First-principles data

[PBEsol] CaMgP₄Si₂ in I4̄, #82: V/N = 20.5 Å^3/atom
[PBEsol] V3NbNi2 in P4/mmm (remark: without LO-TO splitting): highest-frequency Γ mode without LO–TO splitting = 253 1/cm
[MACE-MPA-0 (machine-learned potential)] GeHfO₄ in Amm2, #38 (remark: without LO-TO splitting): highest-frequency Γ mode without LO–TO splitting = 905 1/cm
[PBEsol] Au₈In in I4/mmm, #139, with the lattice vectors of Pd₈In (remark: doubtful): DOS within ~0.2 eV of EF = 0.295 states/eV per atom